First-principles data

| compound | case | theory | remark | result |
|---|---|---|---|---|
| Mo on Zr's site in amorphous Ru50Zr50 | mean over sites | PBEsol on r2SCAN geometries | not checked against measurements; a learned potential made the glass; only 1 site gave a value; sites were chosen for an easy hop of the host's atom | energy gained on bringing a Zr vacancy from far away to a neighbouring site -0.14 eV; ΔE‡ for the hop into a neighboring Zr vacancy 0.62 eV |
| interstitial O in amorphous In-Ga-Zn-O with an In:Ga:Zn atomic ratio of 2:3:1 | at a site where it rests at charge 0 as a peroxide ion, with O bonded to In at 2.12 Å, In at 2.19 Å, and O bonded to Ga at 2.00 Å, Ga at 2.03 Å | HSE06 (relaxed in HSE06) | a learned potential made the glass; not checked against measurements, and a related check on crystals missed; one site in one model | charge-state transition level (0/-) under the CBM 0.94 eV; charge-state transition level (-/2-) under the CBM 1.52 eV; charge-state transition level (0/2-) referenced to the VBM 1.61 eV; charge-state transition level (0/-) referenced to the VBM 1.90 eV; charge-state transition level (-/2-) referenced to the VBM 1.33 eV |
| a-SiC:H (42 at.% H, Si₄₀C₄₄H₆₀) | reaction Si-C + NH3 → Si-NH2 + H-C of one molecule with one Si-C bond, at one 1.91 Å bond picked for a low transition state and for a low product, with the attacked Si bonded to 1 H and 3 C, and the leaving C to 1 H and 3 Si at angles of 101°, 103° and 131° to the bond | transition-state theory on r2SCAN+rVV10 | not checked against measurements; the glass is a bond-switching model; no tunnelling or back reaction | log10 of the attempt frequency in s⁻¹ at 900 °C, including the zero-point energy factor 12.6 |
| elementary step *BCl → *B + *Cl on Ni(111) | - | harmonic transition-state theory on optB88-vdW//rev-vdW-DF2 | the same calculation in rev-vdW-DF2 missed its lab check on barriers | log10 k_fwd (s⁻¹) at 200 °C -1.0; log10 k_fwd (s⁻¹) at 300 °C 1.3; log10 k_fwd (s⁻¹) at 400 °C 3.0; base-10 logarithm of the per-site reverse rate constant in s⁻¹ at 300 °C and unit coverages 6.4 |